Task: estimate the rVV10 result for Mo₃S₇SeV [Cm, monoclinic].
Answer: density of states N(E) averaged over approximately EF ± 0.4 eV 0.338 states/eV per atom

Task: estimate the DFT (PBEsol) result for GaNiZr₄ [P4/mcc, tetragonal].
Answer: density of states N(E) averaged over approximately EF ± 0.4 eV 1.222 states/eV per atom

Q: What does r2SCAN+rVV10 give for FeSi₅ [I4/mcm, tetragonal] (-1% biaxial strain in the (001) plane)?
A: The density of states N(E) averaged over approximately EF ± 0.4 eV is 0.449 states/eV per atom, the elastic strain energy is 2.675 meV/atom and the direction-averaged in-plane stress σip (positive for tension) is -3.466 GPa.

Task: estimate the MS-B86bl result for Al₃CoCu₈Ti₄ [P4/mmm, tetragonal].
Answer: density of states N(E) averaged over approximately EF ± 0.4 eV 0.559 states/eV per atom, spin polarization ratio near the Fermi energy 5.56 % and maximum spin magnetic moment on a single atom 1.715 μB